transition-state theory on r²SCAN+rVV10 gives tricarbonyl(trimethylenemethane)ruthenium adsorbed on a full inhibitor layer of aniline (bound by aniline → C6H6N* + ½ H2; 3.9 per nm²) on pristine Cu(100) (in-plane cell area 1.01 nm², pressure of the gas 10 Pa) (remark: not checked against measurements; with estimated vibrations) a log10 of the equilibrium fractional coverage by the intact molecule, ignoring reactions (250 °C) of -8.4.
transition-state theory on rev-vdW-DF2//r²SCAN+rVV10 gives tetrakis(dimethylamido)hafnium adsorbed on aminated m-HfO$_{2}$(001) with 3.8 bridging NH$_{2}$/nm² and 3.8 bridging OH/nm² (in-plane cell area 1.06 nm², pressure of the gas 10 Pa) (remark: not checked against measurements; crowded by its periodic images; the slab has a lower form) a log10 of the equilibrium fractional coverage by the intact molecule, ignoring reactions (250 °C) of -11.9.
transition-state theory on rev-vdW-DF2//r²SCAN+rVV10 predicts that hydridodimethylaluminium adsorbed on a full inhibitor layer of (dimethylamino)trimethylsilane (bound by SiMe3(NMe2) + H* → SiC3H9* + C2H7N; 2.8 per nm²) on OH-terminated amorphous SiO$_{2}$ (4.1 OH nm⁻²) (in-plane cell area 1.45 nm², pressure of the gas 10 Pa) (remark: not checked against measurements; one patch of a glass that a learned potential made; the slab has a lower form; with estimated vibrations) has a log10 of the equilibrium fractional coverage by the intact molecule, ignoring reactions (250 °C) of -10.4.
transition-state theory on optB88-vdW//r²SCAN+rVV10 gives MoCl5 adsorbed on a full inhibitor layer of FC6H4NH2 (bound by FC6H4NH2 + OH* → C6H5NF* + H2O; 3.6 per nm²), less one molecule per cell, on OH-terminated amorphous Al$_{2}$O$_{3}$ (7.2 OH nm⁻²) (in-plane cell area 1.11 nm², pressure of the gas 10 Pa) (remark: not checked against measurements; one patch of a glass that a learned potential made; the slab has a lower form; with estimated vibrations) a log10 of the equilibrium fractional coverage by the intact molecule, ignoring reactions (400 °C) of -6.3.